Calculated properties

GePb3S4 in Pm | HSE | calculated band gap 1.60 eV
Sr2LaTa3O11 in Imm2 | HSE | calculated band gap 4.28 eV
Bi3V16O32 in P1 | r²SCAN+U | calculated band gap 0.24 eV
Cu2ZnIn2S5 in Cm | an optimally tuned hybrid with spin-orbit coupling | calculated band gap 1.43 eV